Simulation summary

Crystal, System, Functional, Remark, Result
N loss from adsorbed MoN(PF3)3 to give Mo(PF3)3* and N* on β-Mo2N(001) with Mo/N termination, -, r2SCAN+rVV10//rev-vdW-DF2, this method puts whole depositions too far uphill; the program warned about an electronic state, ΔE of reaction with adsorbates at infinite separation -0.25 eV
antipolar orthorhombic (Pbca) Hf0.5Zr0.5O2 with Ba on 3.12% of the cation sites and compensating vacancies on 1.56% of the O sites, "clamped to the polar phase's (001) plane at +3% biaxial strain, in its own lowest orientation, one quasi-random Zr16Hf15BaO63 cell", r2SCAN+rVV10, -, "cell volume normalised by the number of cation sites 34.60 Å3; (σxx + σyy)/2 with z along the plane normal, tensile positive 9.4 GPa"
amorphous oxide of In and Zn in the atomic ratio 1:2, "H atom (neighbours Zn at 1.75 Å (which has 4 O), In at 2.02 Å (5 O), In at 2.11 Å (4 O); nearest O at 2.53 and 2.64 Å) at interstitial H (charge -1; as H on metal; nearest metals Zn at 1.8 Å, In at 2.0 Å, In at 2.1 Å, Zn at 2.9 Å and Zn at 2.9 Å)", HSE06 on r2SCAN geometries, "such values missed their lab check, which had only other elements; a learned potential made the glass; usually not the lowest form at this charge; includes a lasting rearrangement of the glass", ²H quadrupole coupling constant C_Q -0.037 MHz; EFG asymmetry parameter η 0.34
(100) silicon with a 2×1 dimer reconstruction and every dimer atom singly I-terminated, "etch step (*Si)2(*SiI)SiI + Cl2(g) → (*Si)2SiICl + *SiICl (Cl2 breaking the Si-Si dimer bond), 1.18 nm² slab model", r2SCAN+rVV10, includes the strain of a crowded layer, "d(Si–Cl), shorter of the two new bonds, product 2.08 Å; length of the longer of the two newly formed Si-Cl bonds in the product 2.13 Å"
"alpha-cristobalite SiO2 (101) surface, single silanol coverage 4.9 /nm²", "reaction O-SiHMe(OEt)* + O3 → O-SiH(OEt)(OOOMe)* (oxidant's insertion; following O-H* + SiHMe(OEt)2 → O-SiHMe(OEt)* + EtOH; the grafted Si is bonded to one O of the surface), lateral cell area of 1.63 nm²", r2SCAN+rVV10, not checked against measurements; a lower path may exist; one determinant describes ozone poorly, "energy barrier measured from the adsorbed state 0.77 eV; energy of the transition state above the separated reactants 0.46 eV; backward reaction barrier 3.39 eV; ΔE‡_overall, largest rise from any state to a subsequent one 0.77 eV"
the reaction SiICH3* → SiCH3* + I* on Si-terminated HfSi(210) (axes b < c < a), -, optB88-vdW//rev-vdW-DF2, the same calculation in rev-vdW-DF2 missed its lab check; the top lies below the separated reactants or products, activation barrier relative to the adsorbed reactant 0.17 eV
the reaction Al(C2H5)3* → Al(C2H5)2* + C2H5* on Al-terminated θ-CuAl2(001) precovered with 2.2 Me-amd per nm², "1.83 nm² cell, Me-amd: N,N'-dimethylacetamidinate", rev-vdW-DF2, "this method missed its lab check on clean surfaces' barriers; the layer has a lower arrangement that the search missed; the barrier may be too high, as the path starts above the reactants' lowest state; the saddle has no imaginary mode on a rigid slab; the layer rearranges into a higher form than its reference, and a lower one may exist", ETS relative to the gas-phase reactant -0.65 eV
H3PO4-mediated Ge–O bond scission in the GeO2 model cluster Ge(OH)3-OGe(OH)3 in water, "1 M etchant, no further explicit water, associative path", ωB97M-V/SMD//B3LYP-D4, this method missed its lab check, "complexation free energy at 25 °C (reactant complex minus separated reactants) -8.6 kJ/mol; G_rel of the Ge–O bond-forming, H-transfer transition state TS1 (25 °C, zero at separated reactants) 25.7 kJ/mol; free energy ΔG of the reaction intermediate referenced to infinitely separated reactants (adduct, 25 °C) 20.9 kJ/mol; relative free energy of TS2 at 25 °C (Ge-O cleavage, separated reactants taken as zero) 21.5 kJ/mol; G_rel of the product complex (25 °C, reference: infinitely separated reactants) 3.1 kJ/mol"
C on Si's site with added H near the interface of nitrided SiO2 on the polar faces of 4H-SiC, "interface 1, nitrided SiO2 against the Si face ((0001)) of 4H-SiC, 0.7 Å into the 4H-SiC", TASK, one site in one model; one charge is only metastable; the passivant doesn't stay bonded at the defect; its depth differs with its charge; the same calculation in HSE06 missed its lab check, Fermi level above the 4H-SiC VBM at which charge states +2 and +1 have equal formation energy -2.01 eV
N2H4 adsorbate on a bare m-HfO2(001) slab, "undissociated, 0.95 molecules/nm²", r2SCAN+rVV10, "the surface is metastable, as it has a lower form", "Q_Bader(adsorbate), net 0.12 e; vacuum level shift upon adsorption -1.27 eV"
"AlN(0001), with OH on three in four of the top Al atoms and H2O on the rest", "Br atom (no bond to the surface; accepting 3 H bonds from O) of reacted HBr (split into Br (with no bond to the surface) and H (on O)), coverage 1.00 per nm²", PBEsol ΔSCF on r2SCAN+rVV10 geometries, "not checked against measurements; the slab has an unscreened polarization field; the surface is metastable, as it has a lower form; other products may be lower", chemical shift ΔEb of the bromine 3d5/2 binding energy relative to bromine bonded to hydrogen in HBr vapour -4.53 eV
Cl-terminated Ge(111) (one Cl per top Ge atom) with 9.6 Cl per nm² additionally adsorbed, A = 1.25 nm² per surface cell, r2SCAN+rVV10, "a rebuilt layer, which a real surface needn't reach; this method missed its lab check on level shifts", "E_vac(modified) − E_vac(unmodified), each relative to the potential deep in the slab 0.49 eV"